Ge2N3H (Cmc21, No. 36) was studied in r2SCAN meta-GGA, where its shear modulus equals 69 GPa and its Young's modulus equals 157 GPa.
Bi3NbO7 (C2221, No. 20) was studied in DD-RSH-CAM with spin-orbit coupling, where its calculated band gap equals 3.31 eV.
Within r2SCAN meta-GGA, LaPt2Si2 (P4/nmm, No. 129) is found to have a shear modulus of 57 GPa and a Young's modulus of 151 GPa.
Within r²SCAN+rVV10, Gd2Rh2Pb (Cmmm, No. 65) is found to have a formation energy of -0.73 eV/atom.
Zn3Al2SeS5 (R3, No. 146) was studied in HSE06 hybrid DFT, where its calculated band gap equals 3.45 eV.
Within a learned potential (on structures that it relaxed and DFT didn't), Mg11Mn2O13 (Immm, No. 71) (ion: Cu, by: interstitial, directions: 1) is found to have a migration barrier for interstitial Cu along the easiest path, by a learned potential of 0.189 eV.
Within DFT-LDA, a (2 1 1) slab of CaB4 (P4/mbm, No. 127) is found to have a work function of 4.31 eV.
alpha-WB (face: (1 1 2), rich: B) was studied in r2SCAN meta-GGA, where its surface energy of the lowest termination of (112) at the B-rich limit equals 2.43 J/m² and its work function of the lowest termination of (112) at the B-rich limit equals 4.78 eV.